First-principles data

crystal & space group & case & functional & result \\
\hline
Sc10Sb3As3 & P-62m & - & vdW-DF3-opt2 & near-Fermi-level density of states (DOS, window half-width ≈ 0.4 eV) 0.820 states/eV per atom \\
CaAgCuSi2 & - & slab cut parallel to the (100) plane, thickness of about 8 Å, with substitution of the outermost Ag by Cd & PBEsol & work function Φ 4.05 eV \\
Fe5SiGe2 & I4/mmm, #139 & - & PBEsol & magnetic moment per atom 0.49 μ_B/atom \\
TaSn3SSe7 & Pm, #6 & 2D sheet, 2 monolayers & r²SCAN+D3(BJ) & calculated band gap 0.00 eV \\